Calculated properties

When a parallel bilayer of MgCl2 on HfS2 sliding from AbC AbC to AbC BcA stacking (sites lettered from the bottom, anions in capitals, strained to a common lattice) is calculated with r2SCAN+rVV10 (remark: not checked against measurements), the Eb for sliding from AbC AbC stacking is 14.05 meV per unit cell, the areal energy barrier to sliding, leaving the AbC AbC stacking configuration is 1.237 meV Å⁻², the Eb for sliding from AbC BcA stacking is 7.65 meV per unit cell and the peak interlayer shear stress out of AbC AbC stacking is 278 MPa.